Simulation summary

crystal & symmetry & case & theory & result \\
\hline
NaAuIn₂ & Cmcm & r²SCAN geometry, a < c < b setting & PBEsol & (ρ₀λ)_a, constant mean free path 15.4 ×10⁻¹⁶ Ω m²; ρ₀λ product along b (constant mean free path approximation) 24.0 ×10⁻¹⁶ Ω m²; ρ₀λ product along c (constant mean free path approximation) 14.3 ×10⁻¹⁶ Ω m²; ρλ product (constant mean free path, from the direction-averaged conductivity) 17.0 ×10⁻¹⁶ Ω m² \\
2H-MoTe2 & P63/mmc & Ru on Mo's site & r²SCAN+rVV10 & Bader charge of the Ru atom in charge state +2 -0.08 e; Bader charge of the Ru atom in charge state +1 -0.08 e; Bader charge of the Ru atom in charge state 0 -0.11 e; Bader charge of the Ru atom in charge state -1 -0.10 e \\